Calculated properties

## rhombohedral AuHf2C (space group R-3m, No. 166)
r2SCAN meta-GGA results
computed SOC-corrected band gap: 0.00 eV

## tetragonal TaScPtO6 (space group P42nm, No. 102)
r2SCAN meta-GGA results
Pugh's ratio B/G: 2.49
P-wave velocity VP: 6.52 km s⁻¹
speed of sound (transverse waves): 3.33 km s⁻¹
Debye velocity: 3.73 km s⁻¹
characteristic Debye temperature Θ: 491 K
κL,min: 1.4 W/(m K)

## tetragonal InMg2La (space group P4/mmm, No. 123)
r2SCAN meta-GGA results
closest La–In contact distance: 3.33 Å
Mg–Mg nearest-neighbor distance: 3.33 Å

## monoclinic VHfCa2O6 (space group C2/m, No. 12)
r²SCAN+U shifted to the HSE06 gap results
n(0): 2.10
high-frequency dielectric constant: 4.41
refractive index n (λ = 589 nm): 2.16
zero-frequency electronic birefringence Δn(0): 0.093
birefringence at a wavelength of 589 nm: 0.110
direct absorption onset at α = 1 μm⁻¹: 3.79 eV

## monoclinic TaAg3F8 (space group C2/c, No. 15)
r2SCAN meta-GGA results
shear modulus: 6.1 GPa
Young's modulus (Y): 17.8 GPa
ν: 0.45
ρ: 6.64 g/cm3
hydrostatic bulk modulus: 47.0 GPa
universal anisotropy factor AU: 10

## orthorhombic AuCu2Ge (space group Pnma, No. 62)
r2SCAN meta-GGA results
interband imaginary permittivity ε″ at 3 eV: 12
interband imaginary permittivity ε″ at 5 eV: 6.4

## monoclinic PmLa2Tl3S6 (space group C2/m, No. 12)
r²SCAN+rVV10 results
effective mass of electrons at an angle of 2° to the crystallographic a axis: 1.0 m₀
electron effective mass along b: 1.3 m₀
electron effective mass at 2° from the normal to the ab plane: 3.2 m₀

## orthorhombic SnZrHf2 (space group Cmcm, No. 63)
r2SCAN meta-GGA results
colour parameter L*: 76
CIE 1976 a* coordinate: 2
CIELAB b*: 1
C*ab: 2